DFT results

[DFT-PBEsol] a-SiO2 terminated by OH at an areal density of 4.1 nm⁻², band of the symmetric C-H stretch of CH2 bonded to C and Si (mixed with the symmetric C-H stretch of CH2 bonded to two C; one mode per cell) at the reacting site after the step O-H* + Si(nPr)Cl3 → O-Si(nPr)Cl2* + HCl, 1.5 nm² cell (remark: such values missed their lab check in r2SCAN+rVV10; one small patch, and a learned potential made the glass; the product may have lower forms): harmonic vibrational frequency = 2935 cm^-1
[DFT-PBEsol] H-terminated Si(001)-(2×1), band of the wag of BH2 bonded to two Ge (one mode per cell) at the reacting site after the step BH3(g) + H* → BH2* + H2(g) (at a surface Ge atom next to Ge), 2.4 nm² cell (remark: the product may have lower forms): harmonic vibrational frequency = 734 cm^-1
[RPBE at r2SCAN's lattice] 4H-SiC in P63mc, C on Si's site next to N on C's site, 4H polytype, charge +1, Cs symmetry, local vibrational mode: the 3rd highest of 3, mostly of atoms other than the defect's C and N, in a phonon gap (remark: its lab check passed, but had no case like this): harmonic frequency = 644 cm^-1
[ωB97X-D3(BJ)] gaseous Ga(O)H, name: hydridooxogallium: ω_harm (mode 1 of 4, numbered by increasing wavenumber) = 521 cm^-1, ω_harm (mode 2 of 4, numbered by increasing wavenumber) = 525 cm^-1, ω_harm (mode 3 of 4, numbered by increasing wavenumber) = 980 cm^-1, ω_harm (mode 4 of 4, numbered by increasing wavenumber) = 2152 cm^-1
[DFT-PBEsol] H-terminated Ge(110) (apart from the reaction site), band of the Ge-H stretch of GeH bonded to two Ge (one mode per cell) at the reacting site after the step GeH3* → GeH* + H2(g) (at two bonded surface atoms (Ge-GeH3 and Ge-H)), 1.4 nm² cell (remark: the product may have lower forms): harmonic vibrational frequency = 1810 cm^-1
[r2SCAN+rVV10] β-Si3N4(0001) with 6.0 NH2 and 6.0 NH per nm², band of the N-H stretch of hydrogen-bonded NH bonded to two Si (one mode per cell) at the reacting site after the step N-H* + SiMe3Cl → N-SiMe3* + HCl, 1.5 nm² cell (remark: such values missed their lab check in r2SCAN+rVV10; the product may have lower forms): harmonic vibrational frequency = 3272 cm^-1, harmonic frequency with H replaced by D = 2390 cm^-1
[HSE06 at r2SCAN's lattice] HfSiO4 in I41/amd, Si on Hf's site, charge 0, Cs symmetry, local vibrational mode: the 2nd highest of 4, mostly of atoms other than the defect's Si, in a phonon gap (remark: its lab check passed, but had no case like this; the structure may be metastable in r2SCAN): harmonic frequency = 821 cm^-1
[HSE06 at r2SCAN's lattice] wurtzite GaN in P63mc, vacancy of Ga next to interstitial H, charge -1, C1 but nearly Cs symmetry, local vibrational mode: the highest of 4, mainly a stretch of N-H: harmonic frequency = 3329 cm^-1
[r2SCAN+rVV10] AlN(10-10), with one NH2 on each top Al and one H on each top N, band of the rock of CH3 bonded to N (mixed with the Hf-N stretch of N bonded to two C and Hf; the 3rd highest in wavenumber of 3 such; one mode per cell) at the reacting site after the step N-H* + Hf(NMe2)4 → N-Hf(NMe2)3* + HNMe2, 0.9 nm² cell (remark: noisy force constants; the product may have lower forms): harmonic vibrational frequency = 531 cm^-1, harmonic frequency with H replaced by D = 467 cm^-1
[rev-vdW-DF2] bare Ru(0001), band of the C-H stretch of CH2 bonded to C and three Ru (the higher in wavenumber of 2 such; one mode per cell) at the reacting site before the step Et* + H* → C2H6 (earlier: C2H6 dissociates at a bond to H), 1.0 nm² cell (remark: such values missed their lab check in r2SCAN+rVV10): harmonic vibrational frequency = 2332 cm^-1
[PBEsol at r2SCAN's lattice] α-alumina, N atom occupying an O lattice site next to a C atom occupying an O lattice site, charge +3, C1 symmetry, local vibrational mode: the highest of 2, shared by the defect's C and N (remark: its lab check passed, but had no case like this): harmonic frequency = 1463 cm^-1